Simulation summary

HSE06+D3 predicts that ScSeF in C2/m, No. 12 (+2.25% biaxial strain parallel to (001)) has a longest F–X distance (X = first-shell neighbor) of 2.196 Å and a relative change in the (001) interplanar spacing of -2.008 %. r2SCAN+D3(BJ) gives SbNS2F6 in C2/m, No. 12 (under 2 GPa pressure) a longest F–X distance (X = first-shell neighbor) of 1.892 Å and a relative volume change of -8.667 %. HSE06+D3 gives SeOF2 in P2_1/m, No. 11 (under 3 GPa pressure) a longest F–X distance (X = first-shell neighbor) of 1.757 Å and a relative volume change of -17.23 %.